Simulation summary

- hydroxylated α-Al2O3(0001) with 15.3 bridging OH/nm², reaction O-H* + O-SiH2I* → (O)2SiH2* + HI (later ligand exchange; following O-H* + SiH2I2 → O-SiH2I* + HI; the grafted Si is bonded to one O of the surface), 1.37 nm² supercell: RPBE//r²SCAN+rVV10 (remark: r2SCAN+rVV10 missed its lab check on barriers; a lower path may exist; other bonds change too; the products lie above the transition state; the saddle covers only part of the step) overall energy barrier including desorption (largest rise from any state to a later one) 0.66 eV
- hydroxylated monoclinic HfO2(-111), with 2.3 terminal OH and 2.3 bridging OH per nm², etch step *Hf + *OH + HCl(g) → *Hf-Cl + H2O(g) (HCl turning OH into H2O), 1.31 nm² cell: RPBE//r²SCAN+rVV10 (remark: not checked against measurements; a barrierless path may exist; a better way to the gas may need less; a lower path may exist; other bonds change too) overall barrier including desorption (largest rise from any state to a later one) 2.05 eV
- α-quartz SiO2(0001) with 9.7 geminal silanols per nm², etch step (*O)2Si(OH)2 + HF(g) + NH3(g) → (*O)SiF(OH)2 + *OH + NH3(g) (HF breaking the Si-O back bond, with NH3 as the proton's relay), 1.44 nm² cell: ωB97M-V//r²SCAN+rVV10 with a CCSD(T) cluster correction (remark: r2SCAN+rVV10 missed its lab check on barriers; a better way to the gas may need less; a lower path may exist) overall barrier including desorption (largest rise from any state to a later one) 1.54 eV
- beta-Si3N4 (0001) surface, 6.0 NH2/nm² + 6.0 NH/nm², reaction N-H* + SiMe3(NEt2) → N-SiMe3* + HNEt2 (first ligand exchange), 1.50 nm² supercell: r²SCAN+rVV10 (remark: this method missed its lab check on barriers; a higher saddle may lie on the way; includes a rearrangement after desorption) overall energy barrier including desorption (largest rise from any state to a later one) 1.80 eV
- inward diffusion of Si at the Al-terminated Al3Ta(110) surface, 1.4 Si atoms/nm², from its most stable site on the surface to that 2.15 to 5 Å deep: r²SCAN+rVV10 on rescaled rev-vdW-DF2 geometries (remark: not checked against measurements; metastable, as a structure with a displaced host atom lies lower; a lower minimum on the outer side makes the barrier from there higher; the saddle leads to a state with a displaced host atom) Ea (overall, without ZPE) 3.24 eV
- inward boron diffusion at CoSi2(111) (Si-terminated), boron at 2.0 atoms per nm², moving from its lowest energy minimum at depths up to 2.58 Å to its lowest at depths of 2.58 to 5.16 Å: RPBE on rescaled rev-vdW-DF2 geometries (remark: not checked against measurements; the thin clean slab is slightly more stable with its upper planes slid; metastable, as a structure with a displaced host atom lies over 1 eV lower) Ea (overall, without ZPE) 0.52 eV
- (110)-oriented MgF2 surface, ligand transfer F* + SiHCl(CH3)2 → Cl* + SiHF(CH3)2, which hands Cl to a top Mg atom (originally bonded to 5 F), 1.58 nm² supercell: rev-vdW-DF2//r²SCAN+rVV10 (remark: r2SCAN+rVV10 missed its lab check on barriers; the ligand ends on another atom) overall barrier including desorption (largest rise from any state to a later one) 0.92 eV
- out-diffusion of nitrogen at the (10-10) face of ruthenium, 1.4 N/nm², most stable site at 2.15–4.3 Å depth → most stable site at depth ≤ 2.15 Å: RPBE on rescaled rev-vdW-DF2 geometries Ea (overall, without ZPE) 1.16 eV
- near-surface H migration away from the bulk at stepped Mo(321), adsorbate density 14.4 H nm⁻² (8/cell), subsurface-to-surface path of the weakest-bound atom between its lowest-energy sites, initial depth up to 2.15 Å, remaining adsorbates on the surface: rev-vdW-DF2 (remark: not checked against measurements) Ea (overall, without ZPE) 0.01 eV, ZPE correction to the activation energy -0.03 eV, kinetic prefactor (300 °C) 1e+13 s⁻¹
- OH-covered m-ZrO2(-111) with 4.5 nm⁻² bridge-bonded OH, etch step *Zr + *OH + HCl(g) → *Zr-Cl + H2O(g) (HCl turning OH into H2O), 1.33 nm² supercell: rev-vdW-DF2//r²SCAN+rVV10 (remark: not checked against measurements; no saddle was found) overall barrier including desorption (largest rise from any state to a later one) 1.12 eV
- Si(111) surface with each topmost Si atom bonded to one H atom, etch step (*Si)3Si• + Br2(g) → (*Si)3SiBr + Br(g) (the dangling bond taking Br from Br2), cell area 1.15 nm²: HSE06-D3(BJ)//r²SCAN+rVV10 with a CCSD(T) cluster correction (remark: this method missed its lab check on barriers; a lower path may exist; its electronic state is in doubt; no saddle was found; semilocal DFT tends to lower or remove radicals' barriers) overall energy barrier (largest increase from any state to a subsequent one, including desorption) 0.25 eV
- near-surface diffusion of F away from the bulk in Al/Ni-terminated NiAl(110), 1.4 F/nm², most stable site at 2.15–4.3 Å depth → most stable site at depth ≤ 2.15 Å: BEEF-vdW on rescaled rev-vdW-DF2 geometries (remark: not checked against measurements) Ea (overall, without ZPE) 0.22 eV
- outward diffusion of N at the Ir(111) surface, 1.7 N atoms/nm², from its most stable site 2.15 to 4.3 Å deep to that up to 2.15 Å deep: rev-vdW-DF2 Ea (overall, without ZPE) 2.35 eV, ZPE correction to the activation energy -0.03 eV, kinetic prefactor (300 °C) 8.8e+12 s⁻¹
- inward hydrogen diffusion at NiSi2(111) (Si-terminated), H overlayer of areal density 9.8 nm⁻² (5 atoms per cell), most weakly held atom penetrating from its optimal site on the surface to its optimal site no more than 2.58 Å beneath it, remainder left adsorbed: rev-vdW-DF2 (remark: not checked against measurements) Ea (overall, without ZPE) 1.35 eV, ZPE correction to the activation energy -0.03 eV, kinetic prefactor (300 °C) 8.4e+12 s⁻¹
- hydrogen in-diffusion at Cu(111), H overlayer of areal density 9.9 nm⁻² (5 atoms per cell), most weakly held atom penetrating from its optimal site on the surface to its optimal site no more than 2.15 Å beneath it, remainder left adsorbed: RPBE on rescaled rev-vdW-DF2 geometries (remark: not checked against measurements; the saddle leads to a state with another adatom moved) Ea (overall, without ZPE) 0.73 eV
- nitrogen in-diffusion at Rh(111), N overlayer of areal density 10.6 nm⁻² (6 atoms per cell), most weakly held atom penetrating from its optimal site on the surface to its optimal site no more than 2.15 Å beneath it, remainder left adsorbed: BEEF-vdW on rescaled rev-vdW-DF2 geometries (remark: not checked against measurements; metastable, as a structure with two adatoms bonded lies lower; the saddle leads to a state with a displaced host atom) Ea (overall, without ZPE) 0.97 eV